First-principles data

Calculations on a-Zr15.7Nb11Ti4.7O68.5 with r2SCAN+rVV10 (remark: a learned potential made the glass) yield an isochoric specific heat capacity from harmonic phonons at 100 K of 0.188 J/g·K, an isochoric specific heat capacity from harmonic phonons at 150 K of 0.297 J/g·K, an isochoric specific heat capacity from harmonic phonons at 200 K of 0.381 J/g·K, an isochoric specific heat capacity from harmonic phonons at 250 K of 0.444 J/g·K, an isochoric specific heat capacity from harmonic phonons at 300 K of 0.491 J/g·K and an isochoric specific heat capacity from harmonic phonons at 400 K of 0.550 J/g·K.

Calculations on a-SnAs5SbTe3 with r2SCAN+rVV10 (remark: a learned potential made the glass) yield an isochoric specific heat capacity from harmonic phonons at 100 K of 0.191 J/g·K, an isochoric specific heat capacity from harmonic phonons at 150 K of 0.219 J/g·K, an isochoric specific heat capacity from harmonic phonons at 200 K of 0.231 J/g·K, an isochoric specific heat capacity from harmonic phonons at 250 K of 0.238 J/g·K, an isochoric specific heat capacity from harmonic phonons at 300 K of 0.241 J/g·K and an isochoric specific heat capacity from harmonic phonons at 400 K of 0.245 J/g·K.

Calculations on a-Hf20Mg20O60 with r2SCAN+rVV10 (remark: a learned potential made the glass) yield an isochoric specific heat capacity from harmonic phonons at 100 K of 0.142 J/g·K, an isochoric specific heat capacity from harmonic phonons at 150 K of 0.224 J/g·K, an isochoric specific heat capacity from harmonic phonons at 200 K of 0.289 J/g·K, an isochoric specific heat capacity from harmonic phonons at 250 K of 0.338 J/g·K, an isochoric specific heat capacity from harmonic phonons at 300 K of 0.374 J/g·K and an isochoric specific heat capacity from harmonic phonons at 400 K of 0.418 J/g·K.

Calculations on a-Si34.4Al1.8O48.5N15.3 with r2SCAN+rVV10 (remark: a learned potential made the glass) yield an isochoric specific heat capacity from harmonic phonons at 100 K of 0.229 J/g·K, an isochoric specific heat capacity from harmonic phonons at 150 K of 0.382 J/g·K, an isochoric specific heat capacity from harmonic phonons at 200 K of 0.514 J/g·K, an isochoric specific heat capacity from harmonic phonons at 250 K of 0.627 J/g·K, an isochoric specific heat capacity from harmonic phonons at 300 K of 0.722 J/g·K and an isochoric specific heat capacity from harmonic phonons at 400 K of 0.869 J/g·K.

Calculations on a-Si26.7Li13.2O60.1 with r2SCAN+rVV10 (remark: a learned potential made the glass) yield an isochoric specific heat capacity from harmonic phonons at 100 K of 0.301 J/g·K, an isochoric specific heat capacity from harmonic phonons at 150 K of 0.483 J/g·K, an isochoric specific heat capacity from harmonic phonons at 200 K of 0.634 J/g·K, an isochoric specific heat capacity from harmonic phonons at 250 K of 0.757 J/g·K, an isochoric specific heat capacity from harmonic phonons at 300 K of 0.858 J/g·K and an isochoric specific heat capacity from harmonic phonons at 400 K of 1.01 J/g·K.

Calculations on a-Si23.2Mg18.2O46.2N12.3 with r2SCAN+rVV10 (remark: a learned potential made the glass) yield an isochoric specific heat capacity from harmonic phonons at 500 K of 1.01 J/g·K and an isochoric specific heat capacity from harmonic phonons at 600 K of 1.07 J/g·K.

With r2SCAN+rVV10, we obtain for a-Si:H (71 at.% Si and 29 at.% H, mass density 2.056 g cm⁻³) (remark: a learned potential made the glass) an isochoric specific heat capacity from harmonic phonons at 100 K of 0.315 J/g·K, an isochoric specific heat capacity from harmonic phonons at 150 K of 0.491 J/g·K, an isochoric specific heat capacity from harmonic phonons at 200 K of 0.637 J/g·K, an isochoric specific heat capacity from harmonic phonons at 250 K of 0.748 J/g·K, an isochoric specific heat capacity from harmonic phonons at 300 K of 0.829 J/g·K and an isochoric specific heat capacity from harmonic phonons at 400 K of 0.934 J/g·K.

With r2SCAN+rVV10, we obtain for amorphous germanium-antimony-selenium (44 at.% Ge, 17 at.% Sb and 39 at.% Se) (remark: a learned potential made the glass) an isochoric specific heat capacity from harmonic phonons at 100 K of 0.210 J/g·K, an isochoric specific heat capacity from harmonic phonons at 150 K of 0.250 J/g·K, an isochoric specific heat capacity from harmonic phonons at 200 K of 0.269 J/g·K, an isochoric specific heat capacity from harmonic phonons at 250 K of 0.279 J/g·K, an isochoric specific heat capacity from harmonic phonons at 300 K of 0.285 J/g·K and an isochoric specific heat capacity from harmonic phonons at 400 K of 0.291 J/g·K.

Calculations on amorphous germanium-tellurium-sulfur (47 at.% Ge, 24 at.% Te and 29 at.% S) with r2SCAN+rVV10 (remark: a learned potential made the glass) yield an isochoric specific heat capacity from harmonic phonons at 500 K of 0.329 J/g·K and an isochoric specific heat capacity from harmonic phonons at 600 K of 0.331 J/g·K.

With r2SCAN+rVV10, we obtain for a-Sn15.6Si9.4W6.2O68.8 (remark: a learned potential made the glass) an isochoric specific heat capacity from harmonic phonons at 100 K of 0.170 J/g·K, an isochoric specific heat capacity from harmonic phonons at 150 K of 0.248 J/g·K, an isochoric specific heat capacity from harmonic phonons at 200 K of 0.310 J/g·K, an isochoric specific heat capacity from harmonic phonons at 250 K of 0.359 J/g·K, an isochoric specific heat capacity from harmonic phonons at 300 K of 0.398 J/g·K and an isochoric specific heat capacity from harmonic phonons at 400 K of 0.452 J/g·K.

Calculations on amorphous Hf54Si24La11Ti11 oxide with r2SCAN+rVV10 (remark: a learned potential made the glass) yield an isochoric specific heat capacity from harmonic phonons at 100 K of 0.143 J/g·K, an isochoric specific heat capacity from harmonic phonons at 150 K of 0.213 J/g·K, an isochoric specific heat capacity from harmonic phonons at 200 K of 0.268 J/g·K, an isochoric specific heat capacity from harmonic phonons at 250 K of 0.310 J/g·K, an isochoric specific heat capacity from harmonic phonons at 300 K of 0.342 J/g·K and an isochoric specific heat capacity from harmonic phonons at 400 K of 0.386 J/g·K.

With r2SCAN+rVV10, we obtain for amorphous Si79Ti13Al8 oxide (remark: a learned potential made the glass) an isochoric specific heat capacity from harmonic phonons at 500 K of 0.946 J/g·K and an isochoric specific heat capacity from harmonic phonons at 600 K of 1.01 J/g·K.

Calculations on amorphous Ge28Sb7Si6Te59 with r2SCAN+rVV10 (remark: a learned potential made the glass) yield an isochoric specific heat capacity from harmonic phonons at 500 K of 0.232 J/g·K and an isochoric specific heat capacity from harmonic phonons at 600 K of 0.233 J/g·K.

With r2SCAN+rVV10, we obtain for a-Zr14.5Hf8.3Ti8.3Ta2O67 (remark: a learned potential made the glass) an isochoric specific heat capacity from harmonic phonons at 100 K of 0.156 J/g·K, an isochoric specific heat capacity from harmonic phonons at 150 K of 0.243 J/g·K, an isochoric specific heat capacity from harmonic phonons at 200 K of 0.313 J/g·K, an isochoric specific heat capacity from harmonic phonons at 250 K of 0.365 J/g·K, an isochoric specific heat capacity from harmonic phonons at 300 K of 0.403 J/g·K and an isochoric specific heat capacity from harmonic phonons at 400 K of 0.451 J/g·K.

With r2SCAN+rVV10, we obtain for a-Al34.2Mg8.5O52.1N5.2 (remark: a learned potential made the glass) an isochoric specific heat capacity from harmonic phonons at 500 K of 1.03 J/g·K and an isochoric specific heat capacity from harmonic phonons at 600 K of 1.08 J/g·K.

Calculations on a-Ta16.8La6.6Si5.7Ti2.5O68.4 with r2SCAN+rVV10 (remark: a learned potential made the glass) yield an isochoric specific heat capacity from harmonic phonons at 100 K of 0.148 J/g·K, an isochoric specific heat capacity from harmonic phonons at 150 K of 0.215 J/g·K, an isochoric specific heat capacity from harmonic phonons at 200 K of 0.267 J/g·K, an isochoric specific heat capacity from harmonic phonons at 250 K of 0.307 J/g·K, an isochoric specific heat capacity from harmonic phonons at 300 K of 0.337 J/g·K and an isochoric specific heat capacity from harmonic phonons at 400 K of 0.379 J/g·K.

With r2SCAN, we obtain for iron-cobalt-aluminum-boron amorphous alloy (49 at.% Fe, 27 at.% Co, 10 at.% Al and 14 at.% B) (remark: a learned potential made the glass; some cells are partly ordered) an isochoric specific heat capacity from harmonic phonons at 100 K of 0.238 J/g·K, an isochoric specific heat capacity from harmonic phonons at 150 K of 0.340 J/g·K, an isochoric specific heat capacity from harmonic phonons at 200 K of 0.400 J/g·K, an isochoric specific heat capacity from harmonic phonons at 250 K of 0.437 J/g·K, an isochoric specific heat capacity from harmonic phonons at 300 K of 0.460 J/g·K and an isochoric specific heat capacity from harmonic phonons at 400 K of 0.487 J/g·K.

With r2SCAN+rVV10, we obtain for a-In22.5Hf9.9Zn7.1O60.6 (remark: a learned potential made the glass) an isochoric specific heat capacity from harmonic phonons at 500 K of 0.393 J/g·K and an isochoric specific heat capacity from harmonic phonons at 600 K of 0.404 J/g·K.

Calculations on amorphous silicon-tellurium-sulfur (20 at.% Si, 27 at.% Te and 53 at.% S) with r2SCAN+rVV10 (remark: a learned potential made the glass) yield an isochoric specific heat capacity from harmonic phonons at 100 K of 0.235 J/g·K, an isochoric specific heat capacity from harmonic phonons at 150 K of 0.294 J/g·K, an isochoric specific heat capacity from harmonic phonons at 200 K of 0.334 J/g·K, an isochoric specific heat capacity from harmonic phonons at 250 K of 0.361 J/g·K, an isochoric specific heat capacity from harmonic phonons at 300 K of 0.379 J/g·K and an isochoric specific heat capacity from harmonic phonons at 400 K of 0.401 J/g·K.

Calculations on amorphous germanium-silicon-sulfur (48 at.% Ge, 16 at.% Si and 36 at.% S) with r2SCAN+rVV10 (remark: a learned potential made the glass) yield an isochoric specific heat capacity from harmonic phonons at 100 K of 0.255 J/g·K, an isochoric specific heat capacity from harmonic phonons at 150 K of 0.335 J/g·K, an isochoric specific heat capacity from harmonic phonons at 200 K of 0.384 J/g·K, an isochoric specific heat capacity from harmonic phonons at 250 K of 0.414 J/g·K, an isochoric specific heat capacity from harmonic phonons at 300 K of 0.434 J/g·K and an isochoric specific heat capacity from harmonic phonons at 400 K of 0.456 J/g·K.

With r2SCAN+rVV10, we obtain for amorphous Ge50Sb20Te30 (remark: a learned potential made the glass) an isochoric specific heat capacity from harmonic phonons at 100 K of 0.187 J/g·K, an isochoric specific heat capacity from harmonic phonons at 150 K of 0.217 J/g·K, an isochoric specific heat capacity from harmonic phonons at 200 K of 0.231 J/g·K, an isochoric specific heat capacity from harmonic phonons at 250 K of 0.238 J/g·K, an isochoric specific heat capacity from harmonic phonons at 300 K of 0.242 J/g·K and an isochoric specific heat capacity from harmonic phonons at 400 K of 0.246 J/g·K.

With r2SCAN+rVV10, we obtain for a-Zr20.3Ti13O66.7 (remark: a learned potential made the glass) an isochoric specific heat capacity from harmonic phonons at 500 K of 0.625 J/g·K and an isochoric specific heat capacity from harmonic phonons at 600 K of 0.647 J/g·K.

Calculations on a-La32.7Mg10.9O49N7.3 with r2SCAN+rVV10 (remark: a learned potential made the glass) yield an isochoric specific heat capacity from harmonic phonons at 500 K of 0.409 J/g·K and an isochoric specific heat capacity from harmonic phonons at 600 K of 0.417 J/g·K.

With r2SCAN+rVV10, we obtain for a-Si18Al16.7Ca9.2O28.1N28.1 (remark: a learned potential made the glass) an isochoric specific heat capacity from harmonic phonons at 100 K of 0.225 J/g·K, an isochoric specific heat capacity from harmonic phonons at 150 K of 0.384 J/g·K, an isochoric specific heat capacity from harmonic phonons at 200 K of 0.522 J/g·K, an isochoric specific heat capacity from harmonic phonons at 250 K of 0.636 J/g·K, an isochoric specific heat capacity from harmonic phonons at 300 K of 0.728 J/g·K and an isochoric specific heat capacity from harmonic phonons at 400 K of 0.860 J/g·K.

With r2SCAN+rVV10, we obtain for a-Si26.8Al12.4B2.1O25.9N32.9 (remark: a learned potential made the glass) an isochoric specific heat capacity from harmonic phonons at 500 K of 0.984 J/g·K and an isochoric specific heat capacity from harmonic phonons at 600 K of 1.05 J/g·K.

Calculations on amorphous B42Si30N19O9 at 2.638 g/cm³ with r2SCAN+rVV10 (remark: a learned potential made the glass) yield an isochoric specific heat capacity from harmonic phonons at 500 K of 1.14 J/g·K and an isochoric specific heat capacity from harmonic phonons at 600 K of 1.22 J/g·K.

With r2SCAN+rVV10, we obtain for a-Zn6.4Ge1.8Te27.3O64.5 (remark: a learned potential made the glass) an isochoric specific heat capacity from harmonic phonons at 100 K of 0.194 J/g·K, an isochoric specific heat capacity from harmonic phonons at 150 K of 0.266 J/g·K, an isochoric specific heat capacity from harmonic phonons at 200 K of 0.319 J/g·K, an isochoric specific heat capacity from harmonic phonons at 250 K of 0.358 J/g·K, an isochoric specific heat capacity from harmonic phonons at 300 K of 0.387 J/g·K and an isochoric specific heat capacity from harmonic phonons at 400 K of 0.424 J/g·K.

With r2SCAN, we obtain for iron-boron-carbon amorphous alloy (85 at.% Fe, 10 at.% B and 5 at.% C) (remark: a learned potential made the glass; some cells are partly ordered) an isochoric specific heat capacity from harmonic phonons at 500 K of 0.482 J/g·K and an isochoric specific heat capacity from harmonic phonons at 600 K of 0.490 J/g·K.

With r2SCAN+rVV10, we obtain for a-Hf27Sr9.5O63.5 (remark: a learned potential made the glass) an isochoric specific heat capacity from harmonic phonons at 500 K of 0.338 J/g·K and an isochoric specific heat capacity from harmonic phonons at 600 K of 0.348 J/g·K.

Calculations on amorphous germanium-arsenic-tellurium-selenium (21 at.% Ge, 18 at.% As, 47 at.% Te and 14 at.% Se) with r2SCAN+rVV10 (remark: a learned potential made the glass) yield an isochoric specific heat capacity from harmonic phonons at 500 K of 0.246 J/g·K and an isochoric specific heat capacity from harmonic phonons at 600 K of 0.248 J/g·K.

Calculations on a-Zr28Hf3.4Al2.4O66.3 with r2SCAN+rVV10 (remark: a learned potential made the glass) yield an isochoric specific heat capacity from harmonic phonons at 500 K of 0.520 J/g·K and an isochoric specific heat capacity from harmonic phonons at 600 K of 0.537 J/g·K.

Calculations on NiW amorphous alloy with r2SCAN (remark: a learned potential made the glass) yield an isochoric specific heat capacity from harmonic phonons at 100 K of 0.130 J/g·K, an isochoric specific heat capacity from harmonic phonons at 150 K of 0.163 J/g·K, an isochoric specific heat capacity from harmonic phonons at 200 K of 0.180 J/g·K, an isochoric specific heat capacity from harmonic phonons at 250 K of 0.188 J/g·K, an isochoric specific heat capacity from harmonic phonons at 300 K of 0.193 J/g·K and an isochoric specific heat capacity from harmonic phonons at 400 K of 0.198 J/g·K.